Calculated properties

4H-SiC (space group P6₃mc) in which V replaces 2.78% of the Si atoms (1.3×10²¹ cm⁻³), periodically repeated neutral dopants, k site coordinated by 4 C, r2SCAN lattice constants of the pristine host, site symmetry m, no SOC; TASK on r²SCAN geometries (remark: not checked against measurements; another form is close in energy, and other methods may prefer it); theoretical mean energy of the lowest majority-spin V d level in the gap above the valence band edge 1.30 eV; theoretical bottom of the lowest majority-spin V d level in the gap (above the valence band edge) 1.22 eV; theoretical top of the lowest majority-spin V d-derived in-gap level above the valence band maximum 1.37 eV; occupancy of the lowest-lying majority-spin V d gap state 100 %; share on V of the lowest majority-spin V d level in the gap 82 %